First-principles data

At the r2SCAN meta-GGA level, Mg at the Bi position (Mg_Bi) in Ti3Bi in Pm-3n, No. 223 (substitution level 1/8) shows a cell parameter a of 5.287 Å, an average of the 12 shortest interatomic distances from the doping site of 2.933 Å and a volume change per atom of -0.232 %. According to r2SCAN+SOC, a (100)-oriented CaYAgS3 surface in P21/m, No. 11 (21.9 Å thin film) (remark: doubtful: it includes the strain energy of another functional's geometry) has a surface energy of 0.9 J m-2. At the DFT-LDA level, a (100) slab of FeCo4Ge (thickness ≈ 15 Å, indices referred to the ordered cell, Pt substituted for the outermost Co) shows an electron work function of 5.1 eV. According to DFT-LDA, In substituting for Ga in La2Ni2Ga in C2/c (1 in 6) has a density of states within about 0.4 eV of the Fermi energy of 0.780 states/eV per atom. At the r2SCAN meta-GGA level, a (001)-oriented YAu2 surface in I4/mmm, No. 139 (13.4 Å thin film) shows an average nearest-neighbor distance of 2.992 Å, a distance between the top and bottom atomic planes of the slab of 11.94 Å and a min. internuclear distance of 2.976 Å. According to BLYP, a neutral O interstitial (O_i) in Hf4GaSnN2 in P-6m2, No. 187 (supercell of 32 atoms) has a density of states within about 0.4 eV of the Fermi energy of 0.354 states/eV per atom. According to SevenNet-0 (machine-learned potential), Zr3ZnO in Cmcm, No. 63 has a formation energy from the elements of -1.1 eV atom⁻¹. At the HSE06 hybrid DFT level, MgBiS2Br in C2/m, No. 12 shows a calculated direct band gap of 3.133 eV. According to optB86b-vdW, a (11-20)-oriented KIrS2 surface in R-3m, No. 166 (9.3 Å thin film) has an electron affinity of 3.4 eV. At the DFT (PBEsol) level, Hg at the Al position (Hg_Al) (next to 5 Al, 2 Rh and 2 Ti) in Ti2RhCuAl8 in P4/mmm, No. 123 (substitution level 1/16) shows an energy of substitution of 0.4 eV. At the r2SCAN meta-GGA level, a (100)-oriented FrAuI2Cl surface in I4/mmm, No. 139 (4.1 Å thin film) shows an ionisation energy of 5.7 eV. At the HSE06 hybrid DFT level, NaLi3PtO4 in Cm, No. 8 (remark: doubtful: a missing or small moment may come from starting with too little spin, or none) shows a calculated energy gap of 0.6 eV. According to MS1, a (110)-oriented Ru2AgCu3 surface in Amm2, No. 38 (4.4 Å thin film) (remark: doubtful: it includes the strain energy of another functional's geometry) has a surface energy of 1.3 J m-2. According to DFT (PBEsol), a (010) slab of Y2PtGa2 (thickness ≈ 8 Å, indices referred to the ordered cell, Ge substituted for the outermost Ga) has an average nearest-neighbor distance of 2.679 Å, a distance between the outermost atomic planes of 6.827 Å and a nearest-neighbour distance from a substitution site to the rest of the slab of 2.583 Å. According to PBEsol+D3(BJ), a (11-20)-oriented RbGeSbBr6 surface in P312, No. 149 (3.6 Å thin film) has an electron affinity of 3.6 eV. At the r2SCAN+D3(BJ)-ATM level, C substituting for N (site 2 of 4) in Sc5GaN6 in Pmmm (1 in 24) (remark: doubtful) shows a net μ_spin per cell of 0.371 μ_B and a max. atomic spin moment ms of 0.128 μ_B.